Calculated properties

Formula  Case  Method  Remark  Result
elementary step CH₂CC(O)CHCCC* + O* → CHCC(O)CHCCC* + OH* on Ir(211)  -  optB88-vdW//rev-vdW-DF2  the same calculation in rev-vdW-DF2 missed its lab check; a much lower path may exist  activation energy Ea (reference: reactants adsorbed separately) 2.38 eV
the reaction CH3C(CH3)NC(CH3)NC(CH2)CH2* + O* → CH3C(CH2)NC(CH3)NC(CH2)CH2* + OH* on Cu(111)  -  rev-vdW-DF2  this method missed its lab check  activation energy Ea (reference: reactants adsorbed separately) 0.20 eV
bimolecular surface reaction of Zn(C₂H₅) and MoO₂F₂ adsorbates to Zn(C₂H₅)F and MoO₂F adsorbates on the (110) face of molybdenum  -  r2SCAN+rVV10//rev-vdW-DF2  the same calculation in rev-vdW-DF2 missed its lab check; only an estimate, as no saddle converged  activation energy Ea (reference: reactants adsorbed separately) 0.37 eV
surface reaction Ta(CH₃)Cl₄* + H* → TaCl₄* + CH₄* on the Al-terminated Al₃Ta(110) surface  -  optB88-vdW//rev-vdW-DF2  the same calculation in rev-vdW-DF2 missed its lab check; a lower minimum lies just before the saddle  activation energy Ea (reference: reactants adsorbed separately) 0.48 eV
surface reaction MoF₆* + H* → MoF₅* + HF* on the Si-terminated Mo₅Si₃(110) surface  -  r2SCAN+rVV10//rev-vdW-DF2  the same calculation in rev-vdW-DF2 missed its lab check; a much lower path may exist; DFT didn't follow the whole path  activation energy Ea (reference: reactants adsorbed separately) 2.09 eV
surface reaction SiH₄(ads) + Cl(ads) → SiH₃(ads) + HCl(ads) on Si-terminated C49 TiSi₂(021) (a < c < b setting)  -  RPBE//rev-vdW-DF2  DFT didn't follow the whole path  activation energy Ea (reference: reactants adsorbed separately) 0.91 eV
the reaction Co(tmeda)Cl2* + AlI3* → Co(tmeda)Cl* + AlClI3* on Al/Co-terminated CoAl(110)  tmeda: tetramethylethylenediamine  RPBE//rev-vdW-DF2  may include the slab's own magnetism; an adsorbate has partly split; only an estimate, as no saddle converged; further bonds break past the saddle  activation energy Ea (reference: reactants adsorbed separately) 0.42 eV
the reaction AlH3Br* + TiBr3* → TiHBr3* + AlH2Br* on Al-terminated γ-TiAl(110)  -  r2SCAN+rVV10//rev-vdW-DF2  the same calculation in rev-vdW-DF2 missed its lab check; a bond is so stretched that an adsorbate may be little more than its pieces; the energy of spin polarization is rev-vdW-DF2's; the slab's lower magnetic state isn't used; further bonds break past the saddle  activation energy Ea (reference: reactants adsorbed separately) 0.10 eV
reaction Rh(MeCp)(chd)* + O* → Rh(chd)* + cyclo[C(CH3)(O)CHCHCHCH]* on Rh(211)  chd: 1,3-cyclohexadiene  optB88-vdW//rev-vdW-DF2  the same calculation in rev-vdW-DF2 missed its lab check; the barrier may be too low, as DFT didn't follow the whole path; only an estimate, as no saddle converged  activation energy Ea (reference: reactants adsorbed separately) 1.17 eV
surface reaction Al(CH₃CH(CH₂)CH₃)3Cl(ads) + Rh(CO)₂(ads) → Al(CH₃CH(CH₂)CH₃)2Cl(ads) + Rh(CH₃CH(CH₂)CH₃)(CO)₂(ads) on RhAl(110) with Al/Rh termination  -  optB88-vdW//rev-vdW-DF2  the same calculation in rev-vdW-DF2 missed its lab check  activation energy Ea (reference: reactants adsorbed separately) 0.57 eV
elementary step CH₃N(C)CH₂C* + O* → CH₃N(C)CHC* + OH* on Ni(111)  -  rev-vdW-DF2  this method missed its lab check  activation energy Ea (reference: reactants adsorbed separately) 1.08 eV
reaction Ru(Me-amd)* + O* → Ru* + CH3NC(CH3)(O)NCH3* on Ru(10-15)  Me-amd: N,N'-dimethylacetamidinate  optB88-vdW//rev-vdW-DF2  the same calculation in rev-vdW-DF2 missed its lab check; the saddle has no imaginary mode on a rigid slab; the saddle is only one stage's, and another may be higher; the barrier may be too low, as DFT didn't follow the whole path; DFT didn't follow the whole path  activation energy Ea (reference: reactants adsorbed separately) 2.51 eV
reaction of adsorbed NH₃ with adsorbed Br to give adsorbed NH₂ and HBr on the Si-terminated hexagonal MoSi₂(10-11) surface  -  r2SCAN+rVV10//rev-vdW-DF2  the same calculation in rev-vdW-DF2 missed its lab check; the surface itself rearranges  activation energy Ea (reference: reactants adsorbed separately) 1.61 eV
surface reaction H₂O* + I* → HI* + OH* on the Si-terminated Mo₃Si(110) surface  -  RPBE//rev-vdW-DF2  -  activation energy Ea (reference: reactants adsorbed separately) 0.91 eV
surface reaction TiBr₂(ads) + H(ads) → TiBr(ads) + HBr(ads) on N/Ti-terminated TiN(100)  -  optB88-vdW//rev-vdW-DF2  the same calculation in rev-vdW-DF2 missed its lab check; freeing the products takes more than this barrier; probably too high; only an estimate, as no saddle converged; a reactant or product has no intact minimum  activation energy Ea (reference: reactants adsorbed separately) 2.65 eV
elementary step CH₃N(CH₃)CHCN(CH₃)CH₃* + O* → CH₃N(CH₂)CHCN(CH₃)CH₃* + OH* on Co(0001)  -  optB88-vdW//rev-vdW-DF2  the same calculation in rev-vdW-DF2 missed its lab check  activation energy Ea (reference: reactants adsorbed separately) 1.38 eV
surface reaction H₂O(ads) + Cl(ads) → HCl(ads) + OH(ads) on Co/Si-terminated CoSi₂(110)  -  rev-vdW-DF2  this method missed its lab check  activation energy Ea (reference: reactants adsorbed separately) 0.33 eV
the reaction Cu(hfac)2* + H* → Cu(hfac)* + Hhfac* on Al-terminated θ-CuAl2(001)  Hhfac: hexafluoroacetylacetone (enol), hfac: hexafluoroacetylacetonate  RPBE//rev-vdW-DF2  -  activation energy Ea (reference: reactants adsorbed separately) 1.25 eV
reaction WCl₅* + H* → WCl₄* + HCl* on Si-terminated tetragonal WSi₂(112)  -  r2SCAN+rVV10//rev-vdW-DF2  the same calculation in rev-vdW-DF2 missed its lab check; close to its periodic image, so may depend on the cell's size; only an estimate, as no saddle converged; a reactant or product has no intact minimum  activation energy Ea (reference: reactants adsorbed separately) 2.51 eV
reaction Ni(EtCp)* + H* → Ni* + EtCpH* on Si-terminated NiSi2(111)  EtCpH: 1-ethylcyclopentadiene  r2SCAN+rVV10//rev-vdW-DF2  the same calculation in rev-vdW-DF2 missed its lab check; the path may rise further; only an estimate, as no saddle converged  activation energy Ea (reference: reactants adsorbed separately) 1.55 eV
the reaction Ta((CH3)3CNH)(NH)* + H* → Ta(NH)* + (CH3)3CNH2* on N-terminated ε-TaN(10-11)  -  RPBE//rev-vdW-DF2  the saddle is only one stage's, and another may be higher; DFT didn't follow the whole path  activation energy Ea (reference: reactants adsorbed separately) 2.36 eV
the reaction NiCl2* + Si* → NiCl* + SiCl* on Ni-terminated δ-Ni2Si(100) (axes b < a < c)  -  r2SCAN+rVV10//rev-vdW-DF2  the same calculation in rev-vdW-DF2 missed its lab check; the surface itself rearranges; the saddle is only one stage's, and another may be higher; DFT didn't follow the whole path  activation energy Ea (reference: reactants adsorbed separately) 0.23 eV
reaction H2* + Cl* → HCl* + H* on Al/Ni-terminated NiAl(110) precovered with 8.5 Cl per nm²  slab cell with a surface area of 0.94 nm²  RPBE//rev-vdW-DF2  the barrier may be too high, as the path starts above the reactants' lowest state; the layer rearranges into a higher form than its reference, and a lower one may exist  activation energy Ea (reference: reactants adsorbed separately) 1.39 eV; ETS − E(separately adsorbed products) 1.48 eV; ΔEa,app (covered − clean), with gas-phase reference states 1.67 eV
the reaction HI* + O* → OH* + I* on Co/Si-terminated CoSi(100)  -  rev-vdW-DF2  this method missed its lab check  activation energy Ea (reference: reactants adsorbed separately) 0.25 eV